Calculated properties

Hg2AgTe2I (space group Cm); r2SCAN meta-GGA; computed band-gap energy 0.14 eV
AgPd2Ra2 (space group Immm); isotropic Eliashberg theory in PBEsol; T_c (isotropic Migdal–Eliashberg) 0.0 K
Nd3TaO7 (space group C2221), temperature: 300; Boltzmann equation in r2SCAN; lattice thermal conductivity (κ_xx + κ_yy + κ_zz)/3 at 300 K in r2SCAN 2.98 W m-1 K-1; 300 K lattice thermal conductivity (LTC) in the lowest-κ direction from r2SCAN Boltzmann transport calculations 2.08 W m-1 K-1; κ_ph anisotropy ratio (max/min, 300 K, r2SCAN-BTE) 2.02; mean relative phonon linewidth at 300 K (r2SCAN) 3.3 %; proportion of κ_L due to wave-like phonon tunnelling at 300 K (Boltzmann equation, r2SCAN) 18 %
La3Tl4Ge (space group I4/mcm); r2SCAN meta-GGA; mass per unit volume 9.29 g/cm3; signed distance to the hull of all other phases (positive above) 5 meV per atom; cohesive energy per atom 3.62 eV/atom; total density of states (TDOS) at E_F 0.47 per eV per atom
Pb4OSe3 (space group P21/m); r2SCAN+rVV10; m_h* along the heaviest direction 3.17 mₑ; vertical energy spacing from the valence band edge to the next band below 0.20 eV; smallest vertical gap to the next band up among states near the conduction band edge 0.00 eV; closest approach in energy of the top valence band to the next lower band around the VBM 0.00 eV
tin monosulfide (SnS) (space group I41/amd); r2SCAN+rVV10; ΔH_f -0.50 eV/atom; vs expt.: SnS (Pnma): formation enthalpy = -100 kJ/mol (298 K)
SrK6O4 (space group P-43m); r2SCAN with independent particles and HSE06's gap, at long wavelengths; static birefringence Δn (IPA) 0.000; static refractive index in the independent-particle approximation 1.66
Zn2BaS3 (space group P-4m2), temperature: 300; Boltzmann equation in PET-MAD, on a structure that the potential relaxed and DFT didn't; average phonon thermal conductivity at 300 K from Boltzmann transport with an ML potential 3.24 W m-1 K-1; phonon thermal conductivity in the direction of highest conductivity at 300 K from Boltzmann transport calculations with an ML potential 4.02 W m-1 K-1; Boltzmann-transport lattice thermal conductivity κ_l along the poorest-conducting direction at 300 K from a machine-learned force field 1.67 W m-1 K-1; highest-to-lowest directional ratio of lattice thermal conductivity κ_l at 300 K obtained by solving the BTE with a machine learning potential (MLP) 2.42; isotropic average of κ_l at 300 K in the absence of isotopic disorder (MLFF-based Boltzmann transport calculation) 3.29 W m-1 K-1; mean frequency-normalised phonon linewidth at 300 K from MLIP-based Boltzmann transport 2.4 %
half-Heusler BiNiY (space group F-43m), compare: mixture; DFT (PBEsol); PBEsol equilibrium volume 21.75 Å3/atom; energy of formation ΔE_f (GGA-PBEsol) -0.735 eV/atom
Ti11Li4B6O12 (space group P-62m); r2SCAN meta-GGA (remark: the magnetic order is undecided); magnetic moment 0.01 μB/atom
VCsTeO6 (space group P41); r2SCAN meta-GGA (remark: without LO-TO splitting); top zone-centre optical mode 912 cm-1
rock-salt LaS (space group Fm-3m); r2SCAN meta-GGA; magnetic moment 0.00 μB/atom
Co2C3N6 (space group R-3c); r2SCAN meta-GGA; magnetic moment 0.00 μB/atom
Li2CaMgCl6 (space group C2/c), temperature: 300; r2SCAN meta-GGA; largest eigenvalue of κ_lat (r2SCAN, phonon BTE, T = 300 K) 1.54 W m-1 K-1; 300 K lattice thermal conductivity (LTC) in the lowest-κ direction from r2SCAN Boltzmann transport calculations 0.82 W m-1 K-1; κ_ph anisotropy ratio (max/min, 300 K, r2SCAN-BTE) 1.88; average LTC at 300 K excluding isotope scattering, from r2SCAN Boltzmann transport calculations 1.15 W m-1 K-1; ⟨Γ/ω⟩ (phonon BTE, r2SCAN, 300 K) 4.9 %; proportion of κ_L due to wave-like phonon tunnelling at 300 K (Boltzmann equation, r2SCAN) 27 %
Bi2Te5O13 (space group P-1); r2SCAN+rVV10 (remark: without LO-TO splitting); top zone-centre optical mode 782 cm-1
TlAuCl4 (space group C2/m); r2SCAN+rVV10; mass per unit volume 5.43 g/cm3; cohesive energy per atom 2.63 eV/atom